{"formula": "amorphous InGaZnO4", "case": "O atom (bonded to 3 Ga; 2.57 Å from the defect) at an O vacancy holding two H (charge 0; as two H on metals; the missing O was bonded to 1 In, 1 Ga and 1 Zn; nearest metals Ga at 1.8 Å, Zn at 2.2 Å, In at 2.3 Å, Zn at 2.8 Å and Ga at 3.6 Å)", "xc": "LAK on r²SCAN geometries", "remark": "such values missed their lab check; a learned potential made the glass; includes a lasting rearrangement of the glass", "nuclear quadrupole coupling constant C_Q of ¹⁷O [MHz]": 5.19}
{"formula": "cubic boron phosphide", "case": "Ta_B defect", "xc": "DD-RSH-CAM", "remark": "spin-orbit coupling matters here, and is left out; less sure for a partly filled d or f shell; a charge may not be stable", "(2+/+) CTL above the VBM [eV]": 0.61, "(2+/+) CTL below the CBM [eV]": 1.35, "(+/0) CTL above the VBM [eV]": 0.72, "(+/0) CTL below the CBM [eV]": 1.23}
{"formula": "H2O adsorbed on fluorinated monoclinic HfO2(001), with 7.6 bridging F per nm²", "case": "coverage 0.95 per nm², intact", "xc": "r²SCAN+rVV10", "remark": "one of several forms of this termination; the surface is metastable, as it has a lower form", "shortest bond from adsorbate O to surface Hf [angstrom]": 2.26, "shortest H···O hydrogen-bond distance in O-H···O, adsorbate as donor [angstrom]": 1.90, "maximum change in O–H bond length upon adsorption [angstrom]": 0.025}
{"formula": "bare Ru(0001)", "case": "ordered monolayer of the alcohol C4H10O (R-OH → RO* + ½ H2, R = butyl), 5.29 molecules per nm², 1 per cell", "xc": "optB88-vdW on rev-vdW-DF2 geometries", "remark": "this kind of calculation missed its lab check; such changes were mostly too negative; noisy by about 0.05 eV", "ΔΦ [eV]": -2.19}
{"formula": "amorphous In-Ga-Zn-O (In:Ga:Zn = 4:2:3)", "case": "O atom (neighbours In at 2.10 Å (which has 6 O), In at 2.11 Å (6 O), In at 2.17 Å (6 O), Zn at 2.34 Å (5 O)), quenched sample no. 2, free of defects, convolved with a 1 eV broadening function, energies calibrated on the observed peak of ZnO", "xc": "LAK with a full core hole on r²SCAN geometries", "remark": "not checked against measurements; a learned potential made the glass", "O K-edge XAS peak cross-section (1st of 2 peaks) [Mb]": 0.93, "cross section at the 2nd of 2 maxima in the O K-edge NEXAFS [Mb]": 0.87}
{"formula": "reaction of Si(CH3)3–NHSiH3 (model compound for SiCN) with HF and the H3O⁺ ion that cleaves the Si–N linkage in water", "case": "3 additional explicit water molecules, 1 M preassociated etchant, direct pathway without adduct formation", "xc": "r²SCAN-D4/SMD//B3LYP-D4", "remark": "this method missed its lab check; ωB97M-V's Si-N barriers are far below those from measured etch rates", "free energy of activation ΔG_act (25 °C, max. rise from reactants or any prior minimum) [kJ mol⁻¹]": 28.2, "log10 k (Eyring, per bond, k in s⁻¹, 25 °C, 1 M preassociated etchant)": 7.9}
{"formula": "tetragonal WSi2 (tungsten disilicide)", "sg": "I4/mmm, No. 139", "case": "freestanding 0.78 nm (001) film, 6 atomic planes, Si termination top and bottom, bulk-truncated d12(Si–W) = 1.29 Å, 300 K, I ∥ [010]", "xc": "PBEsol on rescaled r²SCAN geometries", "remark": "not checked against measurements", "ballistic Landauer conductance per width [G₀/nm]": 7.10, "ballistic conductance per unit cross-sectional area [×10¹⁵ S/m²]": 0.706, "conductance per unit cross section relative to bulk in the ballistic limit": 5.20, "σ/σ_bulk in the constant relaxation time approximation with τ = τ_bulk": 3.01}
{"formula": "interstitial N at the coincidence interface of B20 CoSi(001) with Ta-terminated WC-type TaN(0001)", "case": "one solute per 1.54 nm² of interface, lattice-matched at 8:21 surface cells with a 0° twist, mismatch strain of -0.5% and -1.5% taken up by TaN", "xc": "DFT-r2SCAN", "remark": "this method missed its lab check; an idealized interface, with no sites tried inside the TaN; the host has moments that may be an artifact; the interface was relaxed in a higher electronic state; the conductor would break within itself first", "change in Griffith work of interfacial separation per solute atom (Rice-Wang, negative if embrittling), solute on the CoSi fracture surface [eV]": 0.69, "change in interfacial work of separation ΔW_sep per area, solute on the CoSi side after fracture [J/m^2]": 0.07}